At the r2SCAN level, interstitial O next to interstitial O in monoclinic ZrO2 in P21/c (charge +1, at a 3-fold site of O, C1 symmetry) shows a smallest bond length r(O–O) in the defect center of 1.391 Å, an O–O interatomic distance ranked 2nd shortest at the defect of 1.474 Å and a total spin magnetic moment of 1 Bohr magnetons.
According to RPBE at r2SCAN's lattice, Y on Al's site next to interstitial O in α-Al2O3 in R-3c (charge +1, C1 symmetry) has an O–O bond length at the defect of 1.376 Å.
According to HSE06 at r2SCAN's lattice, an oxygen self-interstitial paired with an oxygen self-interstitial in hexagonal La₂O₃ (defect charge -2, O site with CN = 6, C1 point symmetry) has a length of the defect's shortest oxygen–oxygen bond in a supercell of 70 sites with one k-point of 1.433 Å and an average distance of 3 La neighbors from the defect's O closest to La, 70-site supercell with one k-point of 2.575 Å.
According to RPBE at r2SCAN's lattice, titanium replacing hafnium paired with an oxygen self-interstitial in m-HfO₂ (charge state +1, C1 symmetry) has an O–O bond length at the defect of 1.410 Å.